wurtzite aluminum phosphide (P63mc, No. 186), (11-20) face, 5.8 Å film / PBE0@PBE / theoretical smallest valence-to-conduction band gap at the same k-point 2.947 eV [expt.: bulk AlP (zincblende, F-43m): smallest direct gap 3.62 eV (298 K)]
VN (P63/mmc), O substituting for N, 25% O / TPSS / density of states within about 0.4 eV of the Fermi energy 0.498 states/eV per atom
Ge3As4 (P-43m) / RPBE / average volume per atom 24.9 Å^3/atom
Hf3 Se7 Ta1 Te1 (P3m1, No. 156), neutral point defect V_Se (site 5 of 7), 36-atom cell / PBE / density of states within about 0.4 eV of the Fermi energy 0.412 states/eV per atom
ordered Ge0.5Si0.5O2 (Cmmm, No. 65), (010) face, 12.4 Å film / PBEsol / CBM depth below vacuum 5.79 eV
Cd1 Pb1 Se1 Te1 (R3m, No. 160), (11-20) face, 8.7 Å film / WC / ionization potential (IP) 5.14 eV
Al1 As3 Ga1 In1 (Cm, No. 8), (010) face, 6.2 Å film / PBE / average nearest-neighbor distance ⟨dNN⟩ 2.505 Å / film thickness t from the outermost nuclear positions 4.784 Å / minimum distance between any two atoms 2.451 Å
zirconium ditelluride (P-3m1, No. 164), neutral point defect H_i, 27-atom cell, Te-rich / LDA (remark: doubtful: it includes the strain energy of another functional's geometry) / defect formation enthalpy ΔHf 0.16 eV